Task: estimate the r2SCAN meta-GGA result for a (12-1)-oriented surface of magnesium zirconium nitride (MgZr<sub>6</sub>N) [P-1] (Zr-terminated, with MgZr<sub>4</sub>N beneath).
Answer: change in distance of the outermost Zr atoms from the slab midplane on relaxation -0.65 Å